We ran RPBE//rev-vdW-DF2 on SiHCl₃* → SiHCl₂* + Cl* on F-precovered, Si-terminated tetragonal MoSi₂(112) (14.5 F/nm²) (surface cell area 1.24 nm²) (remark: the surface itself rearranges; the layer has a lower arrangement that the search missed; the layer rearranges into a higher form than its reference, and a lower one may exist; may include a further rebuilding of the surface; the reactant is unbound in this method, so this means little) and found that its barrier height from the adsorbed reactant to the transition state is 4.15 eV. When Al(N(CH3)2)(EtCp) adsorbed on Al-terminated Ni2Al3(10-11) is calculated with rev-vdW-DF2, the C–N bond length in the adsorbate is 1.48 Å. We ran PBEsol on r²SCAN geometries on Ag incorporated on the Si sublattice (AgSi) in NbSi₂ [#180] (remark: not checked against measurements) and found that its solution energy of Ag relative to bulk Ag and bulk Si is 2.23 eV. When the reaction cyclo[C(CH2CH3)CH2CH2CHCH]* → EtCpH* + H* on Al/Ru-terminated RuAl(110) (EtCpH: 1-ethylcyclopentadiene) is calculated with RPBE//rev-vdW-DF2, the barrier height from the adsorbed reactant to the transition state is 0.34 eV. We ran DD-PBE0 on HSE06 geometries on a Sr–Ta defect pair (SrHf–TaHf) in monoclinic HfO₂ [#14] (charge 0, spin 1/2, about C1 symmetry, nucleus: Hf with 7 O at 2.03 to 2.23 Å, 3.09 Å from the atom with the most spin) and found that its atomic spin population (Voronoi partitioning) is -0.004 electrons. We ran ωB97M-V/C-PCM//B3LYP-D4 on the wet-chemical oxidation of the Ge-Ge bond in a GeHF₂-GeH₃ cluster representing germanium by aqueous HO₂⁻ (1 M etchant, 3 extra explicit solvent waters, competing path to the lowest found, oxidation in multiple steps) (remark: this method missed its lab check; rough, as a constrained structure stands in for a saddle; ωB97M-V's barriers for Ge and SiGe are far above those from measured etch rates) and found that its maximum Gibbs energy rise from the reactants or any minimum to a later transition state at 25 °C is 108.9 kJ mol⁻¹. When the transition state for the gas-phase ligand-exchange reaction BBr₃ + GeH₄ → BHBr₂ + GeH₃Br (on the S = 0 spin surface) is calculated with ωB97X-D3(BJ), the length of the breaking B–Br bond is 2.07 Å, the B-Br Mayer bond order (breaking bond) is 0.94, the length of the breaking Ge–H bond is 1.94 Å, the Ge-H Mayer bond order (breaking bond) is 0.25, the forming B–H bond length is 1.24 Å and the B–H Mayer bond order (forming bond) is 0.69. When the initial complex formed between RuCl₂(CO)₂ and N₂H₄ in the gas phase before the oxidative-addition step that yields Ru(NH₂)₂Cl₂(CO)₂ (in the singlet electronic state) is calculated with PW6B95-D3(BJ)//ωB97X-D3(BJ) (remark: not checked against measurements), the enthalpy relative to the separated reactants at 298 K is -160.8 kJ mol⁻¹. We ran HSE06 on r²SCAN geometries on an O atom (neighbours Ga at 1.79 Å (which has 4 O), Ga at 1.91 Å (5 O), Ga at 2.01 Å (4 O); 2.52 Å from the defect) at interstitial H (charge -1; as H on metal; nearest metals Ga at 1.6 Å, Ga at 2.3 Å, Ga at 2.6 Å, Ga at 3.0 Å and Ga at 3.2 Å) in Ga-Zn-O in the amorphous phase (Ga:Zn at. ratio 5:1) (remark: such values missed their lab check; a learned potential made the glass; usually not the lowest form at this charge) and found that its ¹⁷O quadrupole coupling constant (C_Q) is 5.60 MHz and its electric field gradient asymmetry parameter is 0.69. We ran RPBE//r²SCAN+rVV10 on the reaction Cr(CO)6 → Cr(CO)5* + CO (neutral ligand's displacement) on β-Si₃N₄ (0001) surface with NH₂ and NH densities of 6.0 and 6.0 nm⁻², respectively (1.50 nm² surface cell) (remark: not checked against measurements) and found that its adsorption energy prior to reaction, negative for binding is 0.27 eV, its ΔE_rxn from the separated reactants to the separated products is 1.16 eV, its reaction energy to the adsorbed product state, referenced to the separated reactants, before desorption is 1.59 eV and its desorption energy of the volatile product is -0.43 eV. When an In atom (bonded to 6 O at 2.15 to 2.26 Å) in In-Ga-O in the amorphous phase (In:Ga at. ratio 3:1) (undefected host, quenched structure no. 5) is calculated with DFT (r2SCAN) (remark: such values missed their lab check, which had only other elements; a learned potential made the glass), the indium-115 quadrupolar coupling C_Q is 115 MHz and the electric field gradient asymmetry parameter is 0.80. When a Zn atom (bonded to 4 O; 3.79 Å from the defect) at an O vacancy (charge +2; the missing O was bonded to 4 Zn; nearest metals Zn at 2.2 Å, Zn at 2.4 Å, Zn at 2.5 Å, Zn at 2.8 Å and Zn at 3.5 Å) in In-Zn-O in the amorphous phase (In:Zn at. ratio 1:3) is calculated with DFT (r2SCAN) (remark: not checked against measurements; a learned potential made the glass; without the cell's charged background, about 0.2 eV higher per unit of positive charge; with the core hole its sign may differ), the initial-state Zn 1s core-level binding energy shift relative to the Zn average in the defect-free film is -0.32 eV and the defect-induced initial-state shift in the Zn 1s binding energy of the same atom is 0.00 eV.